First-principles data

Crystal, Symmetry, System, Functional, Remark, Result
Sr2Pt4NiGe3, "P-4m2, No. 115", "Pt-site Ga (Ga_Pt) (site 2 of 3), Ga doping level: 25%", r²SCAN, -, cell length a 4.311 angstrom; unit cell dimension c 10.41 angstrom; average distance from the dopant site to its 4 nearest neighbors 2.598 angstrom; relative change in mean atomic volume 1.076 %
NbSi7N8O4, "P1, No. 1", near configuration, HSE, -, calculated widest band gap in the vicinity of the Fermi level 2.279 eV; calculated energy gap between occupied and unoccupied states 2.033 eV; pair interaction energy (negative = attractive) -0.879 eV
Cs2YbCl4(100) slab, "I4/mmm, No. 139", 5.3 Å thick, GGA-PBEsol, -, electron affinity (EA) 1.34 eV
Lu4SO7, "Cm, No. 8", -, HSE, -, mean shortest distance from O to any other atom 1.777 angstrom; mean shortest distance from S to any other atom 2.478 angstrom
Mg2LaAu4Zn, R-3m, -, PET-OMAD-S (machine-learned potential), -, volume per atom 19.7 Å3/atom
WSTe, "P1, No. 1", "Te-site As (As_Te) (site 1 of 4), 1/8 substitution", mBEEF, doubtful: it includes the strain energy of another functional's geometry, substitution energy 0.61 eV
Cd4ZnSeTe4, R3m, "(11-20) surface, 8.9 Å film", HSE, -, electron affinity (EA) 3.68 eV
K4CuAgSb2, "C2/m, No. 12", -, HSE, -, calculated electronic band gap 1.73 eV
Hf4GaSnN2, "P-6m2, No. 187", "Hf-site Zr (Zr_Hf) (site 2 of 2), 1/16 substitution", rev-vdW-DF2, doubtful: it includes the strain energy of another functional's geometry, substitution energy -0.04 eV
SrAg2In5, -, "(010) thin film, thickness: approx. 12 Å, indexing: ordered cell", HSE, -, vacuum work function 4.04 eV
PtPbAsO6, P312, "neutral Li interstitial, 27-atom cell", GGA-PBEsol, -, density of electronic states g(E) within roughly 0.4 eV on either side of the Fermi level 0.298 states/eV per atom
In2SnS, "I-42d, No. 122", -, r²SCAN, -, formation energy per atom -0.31 eV/atom
MgScRhPd(110) slab, "F-43m, No. 216", 4.5 Å thick, vdW-DF3-opt1, -, density of electronic states g(E) within roughly 0.2 eV on either side of the Fermi level 0.388 states/eV per atom
Mg4Sc3Ag(110) slab, "P4/mmm, No. 123", 12.3 Å thick, HSE, -, calculated electronic band gap 0.00 eV
Ga3Al2AsNP3, "C2221, No. 20", -, r²SCAN, -, average nearest-neighbor distance around As (CN = 4) 2.454 angstrom
BaInGaO4, "Imma, No. 74", -, HSE, doubtful: it includes the strain energy of another functional's geometry, formation energy referenced to the Fd-3m phases of BaIn2O4 and BaGa2O4 2.370 meV/atom
InSnBi, "I4mm, No. 107", -, HSE, doubtful: it includes the strain energy of another functional's geometry, formation energy per atom 0.11 eV/atom
In4GaAs3Sb2(010) slab, "Cm, No. 8", 4.4 Å thick, PBEsol+D3(BJ), -, ionization energy 4.92 eV
Au4As4SeS3, "P1, No. 1", -, SevenNet-l3i5 (machine-learned potential), doubtful: it includes the strain energy of another functional's geometry, formation energy per atom -0.04 eV/atom
Ir2Co5, C2/m, "(001) surface, 11.2 Å film", r²SCAN, -, E_surf 2.46 J/m^2
ScRuGa5, P4/mmm, "neutral Sc vacancy, 28-atom cell", GGA-PBEsol, -, density of electronic states g(E) within roughly 0.4 eV on either side of the Fermi level 0.403 states/eV per atom
BaZnO2, "Cmcm, No. 63", "neutral Li at an interstitial site (Li_i), pure-element reservoirs, 32-atom supercell", r²SCAN+D3(BJ)-ATM, -, defect formation energy 1.72 eV
CoPt3Cu3Ni, "C2, No. 5", -, GGA-PBEsol, doubtful: it relaxed to a cell whose proportions differ from the given one's by over 8%, volume per atom 12.6 Å3/atom
TiCu8(100) slab, "I4/mmm, No. 139", 7.7 Å thick, r²SCAN, -, density of electronic states g(E) within roughly 0.2 eV on either side of the Fermi level 0.578 states/eV per atom